Calculated properties

compound; symmetry; system; method; remark; ΔHf [eV atom⁻¹]
Cr2WMoN4; P3m1; P3m1 order with 4% unlike pairs; r²SCAN+rVV10; doubtful: it includes the strain energy of another functional's geometry; -0.5